r2SCAN predicts that Ga substituting for Sb (site 3 of 3) in La2Ir3AgSb4 (C222) (1 in 12) has a density of states within about 0.4 eV of the Fermi energy of 0.463 states/eV per atom.
r2SCAN predicts that SrCu2As2 (strontium copper arsenide) (No. 129) has a formation energy per atom of -0.62 eV atom⁻¹.